When Rb₂NaCrO₃(OH)₃ in R3 (NSP calculation) is calculated with DFT-r2SCAN, the energy of formation is -1.59 eV per atom.